{"formula": "wurtzite AlN", "case": "B_{Al}-Y_{Al} pair, charge +1, spin 1/2, about Cs symmetry, nucleus: Al with 4 N at 1.87 to 1.94 Å, 1.94 Å from the atom with the most spin", "xc": "r²SCAN on HSE06 geometries", "aluminum-27 nuclear quadrupole coupling eQV_zz/h [MHz]": 6.25, "integrated spin magnetization in the atom's Voronoi volume [electrons]": -0.002}